formula & case & functional & remark & C_Q (e²qQ/h) of ⁶⁷Zn [MHz] \\
\hline
non-crystalline InGaZnO$_{4}$ formed by cooling at 3 kelvin per picosecond & Zn atom (bonded to 4 O; to 5 O without the defect; 2.32 Å from the defect) at an O vacancy (charge 0; the missing O was bonded to 1 In, 1 Ga and 2 Zn; nearest metals Zn at 1.7 Å, Ga at 1.8 Å, Zn at 2.3 Å, In at 2.4 Å and Zn at 2.9 Å) & HSE06 on r2SCAN geometries & such values missed their lab check; a learned potential made the glass & 20.5 \\